Computed values

1. MoLa2O6 (I-42m, No. 121): r²SCAN net spin moment 0.00 μB per atom
2. Zr2PbO2 (I4/mmm, No. 139): GGA-PBEsol net spin moment 0.00 μB per atom
3. Pd4Te3Br4 (P-1): HSE06+D3 net spin moment 0.00 μB per atom
4. ordered Sn0.5Ge0.5Se (Pmc21, No. 26): r²SCAN+rVV10 net spin moment 0.00 μB per atom
5. WZrO5 (C2/c, No. 15): HSE06 net spin moment 0.00 μB per atom
6. BaSr2V2O8 (R-3m): r²SCAN+U net spin moment 0.00 μB per atom
7. HgZn2Se3 (Imm2): r²SCAN net spin moment 0.00 μB per atom
8. Mg16Sn8Ge8P31N (P1): r²SCANh net spin moment 0.00 μB per atom
9. L12 Pt3Ti: r²SCAN net spin moment 0.00 μB per atom
10. Al4Fe3Mn2 (P-3m1, No. 164): r²SCAN net spin moment 1.49 μB per atom
11. Ga3Fe5Ge2 (C2/m, No. 12): r²SCAN net spin moment 0.00 μB per atom
12. GaNa3S3 (P21/c, No. 14): HSE06 net spin moment 0.00 μB per atom
13. Y3C2 (Fddd, No. 70): GGA-PBEsol net spin moment 0.19 μB per atom
14. Hf7CuSrO16 (P1, No. 1): PBE0 (remark: the magnetic order is undecided) net spin moment 0.04 μB per atom
15. Cu6Hg3Sb4S12 (R3): r²SCAN net spin moment 0.00 μB per atom
16. Pd7Fe (I4/mmm, No. 139): r²SCAN net spin moment 0.72 μB per atom
17. GaBF4 (I-42m): r²SCAN net spin moment 0.00 μB per atom
18. Ir6AlSc17O36 (P1, No. 1): r²SCANh net spin moment 0.00 μB per atom
19. ZnPdY (Pnma, No. 62): r²SCAN+rVV10 net spin moment 0.00 μB per atom
20. Nb8GaPr7O32 (C2, No. 5): r²SCAN (remark: 4f moments left out) net spin moment 0.00 μB per atom
21. AuPd2Te6 (P-31m, No. 162): r²SCAN+rVV10 net spin moment 0.00 μB per atom
22. Hf4Co2In5 (P2/m): r²SCAN net spin moment 0.00 μB per atom
23. Cd24Hg7AgSe32 (P-43m, No. 215): r²SCAN+rVV10 net spin moment 0.00 μB per atom
24. K2B4O5(OH)4·H2O (P-1, No. 2): r²SCAN net spin moment 0.00 μB per atom
25. LiMgGa4 (P-3m1): r²SCAN net spin moment 0.00 μB per atom
26. MnRhAl2 (I4/mmm): r²SCAN net spin moment 0.00 μB per atom
27. Ti3Zn2O (P4132): r²SCAN+rVV10 (remark: the magnetic order is undecided) net spin moment 0.24 μB per atom
28. ordered HgSe0.5S0.5 (P3m1, No. 156): r²SCAN+rVV10 net spin moment 0.00 μB per atom
29. kurgantaite SrCaB5O9Cl·H2O: HSE06 net spin moment 0.00 μB per atom
30. Al12Mo (Im-3, No. 204): r²SCAN+rVV10 net spin moment 0.00 μB per atom
31. AlCdSbTe (R3m, No. 160): rev-vdW-DF2 net spin moment 0.00 μB per atom
32. Mn3Mg8O11 (R-3m, No. 166): r²SCAN+U net spin moment 0.00 μB per atom